HISS predicts that the (110) surface of GaAl2P3 in C2221 (15.5 Å film) has a theoretical direct gap E_g,dir of 2.070 eV.
HSE06 predicts that the (010) facet of Zn3SeTe2 in Cc (18.8 Å thin film) has a theoretical direct gap E_g,dir of 2.329 eV.
HSE06 gives the (100) facet of CaCO3-IIIb in P-1 (8.7 Å thin film) a theoretical direct gap E_g,dir of 5.968 eV.
HSE06 predicts that the (110) facet of Al2GeTe in I-42d (19.0 Å thin film) has a theoretical direct gap E_g,dir of 1.439 eV.
HISS gives the (11-20) surface of corundum-type In2O3 in R-3c (11.0 Å film) a theoretical direct gap E_g,dir of 2.865 eV. Experimentally, bulk In2O3 (Ia-3) has an optical gap of 3.7 eV.
HSE12+SOC gives the (010) facet of Cd2HgSe2Te in Imm2 (11.1 Å thin film) a theoretical direct gap E_g,dir of 1.638 eV.
r2SCAN predicts that the (110) facet of Ca2Nb2O7 in C2/m (5.5 Å thin film) has a theoretical direct gap E_g,dir of 4.471 eV.
HSE06 gives Cd3Hg2STe4 in P1 a theoretical direct gap E_g,dir of 0.712 eV.